Calculated properties

## magnesium mercury zinc sulfide Mg3HgZn2S6 in P1, P1 site ordering, fraction of unlike pairs = 47%
WC results
remark: doubtful: it includes the strain energy of another functional's geometry
relative energy vs. the Cm ordering with 33% heteroatomic pairs: -1.561 meV per atom